Calculated properties

According to DFT (r2SCAN), hexagonal RuCrBa2O6 (space group P6_3mc) has a heat of formation of -2.36 eV/atom.

At the DFT (r2SCAN) level, Sr$_{2}$Be$_{3}$Sc$_{2}$SiO$_{10}$ (space group R3m) shows a net magnetization of 0.00 μB per atom.

At the r2SCAN+U level, Cu$_{8}$Fe$_{4}$Sc$_{4}$Sn$_{2}$O$_{21}$ (space group P1) shows an elastic shear modulus of 44 GPa and a modulus of elasticity in tension of 121 GPa.

At the r2SCAN+U+rVV10 level, CrF4 (space group C2/c) shows a theoretical smallest valence-to-conduction band separation at the same k-point of 1.32 eV.

According to r2SCAN+rVV10, GeSeS (space group P-1) has a theoretical band gap of 2.10 eV.

At the r2SCAN+rVV10 level, LuNbO$_{3}$ (space group Pbca) shows a volume per atom of 12.2 Å³/atom.

According to hybrid DFT (HSE06), LiZn$_{2}$FeS$_{4}$ (space group Pmc2$_{1}$) has a theoretical smallest valence-to-conduction band separation at the same k-point of 0.84 eV.

At the DFT (r2SCAN) level, CoAl$_{4}$ (space group Cmmm) shows a net magnetization of 0.00 μB per atom.